Calculated properties

Al2AsP in P-6m2, 3 + 3 superlattice by PBEsol -> bulk modulus 100 GPa
AgGaSe2 in P-4m2 by r2SCAN -> bulk modulus 58 GPa [observed: AgGaSe2 (chalcopyrite, I-42d): bulk modulus 65 GPa]